First-principles data

ordered Cd₀.₂₅Hg₀.₂₅Zn₀.₅Se (Pm) by HSE12s (remark: doubtful: it includes the strain energy of another functional's geometry) -> enthalpy of mixing ΔH_mix from the Pmn21 end members HgZnSe₂ and CdZnSe₂ 0.015 meV/atom